Task: estimate the r²SCAN+rVV10//rev-vdW-DF2 result for the reaction Ru(Me-amd)2* → Ru(Me-amd)* + Me-amd* on Ru(0001) (Me-amd: N,N'-dimethylacetamidinate) (remark: this method puts whole depositions too far uphill).
Answer: reaction energy (each species adsorbed separately) 0.03 eV

Q: What does RPBE//r²SCAN+rVV10 give for the etch step *MoCl4 + *Cl → MoCl5(g) (the Mo is an adatom, and takes Cl from the terrace) on Cl-covered Mo(110) (0.9 Cl atoms per nm² on the terrace) (cell area 1.12 nm²) (remark: not checked against measurements; the open-shell product is less sure)?
A: The reaction energy (to the separated products) is 5.31 eV.